Formula & Symmetry & Case & Theory & Remark & Electron affinity [eV] \\
\hline
barium triselenide (BaSe3) & Cmcm, no. 63 & (001) slab, 14.6 Å thick film & HSE06 & - & 3.5 \\
Ag2S2SeTe(010) & Cmc21, no. 36 & 4.2 Å thick film & PBEsol & - & 4.2 \\
O3SrV(010) & P21/m, no. 11 & 7.9 Å thick film & r2SCAN+D3(BJ)-ATM & - & 2.3 \\
AlBInP3(11-20) & P3m1, no. 156 & 9.3 Å thick film & r2SCAN+D4 & - & 4.4 \\
InGa2B2P5 & R3m & (11-20) surface, 5.4 Å film & HSE06 & doubtful: the cells may differ in a second way, such as a distortion that only some of them made, so their differences needn't come from the stated change & 4.2 \\
lutetium(III) telluride (Lu2Te3) & Fddd, no. 70 & (010) slab, 11.9 Å thick film & r2SCAN & - & 4.1 \\
Pt2SSe7Sn2 & Cm, no. 8 & 2D form, 2-layer slab & HSE03 & doubtful & 4.6 \\
Lu2S2Te(010) & Immm, no. 71 & 7.8 Å thick film & r2SCAN+D3(BJ)-ATM+SOC & - & 3.4 \\
beta-NaFeO2-type zinc germanium nitride(010) & - & 12.8 Å thick film & HSE06 & - & 3.9 \\
AuBaGa(001) & P213, no. 198 & 6.9 Å thick film & HSE06 & - & 2.7 \\
AuKTe2(100) & P4/mbm, no. 127 & 16.1 Å thick film & LDA & - & 4.5 \\
Pb2CdSeTe2 & Imm2 & (010) surface, 12.4 Å film & HISS+SOC & doubtful: this k-mesh is coarse for a metal & 4.0 \\